First-principles data

La2MgO4 [Cmce, orthorhombic] by r2SCAN meta-GGA → elastic constant (C44) 82.5 GPa, elastic constant (C55) 96.5 GPa, elastic constant (C66) 77.8 GPa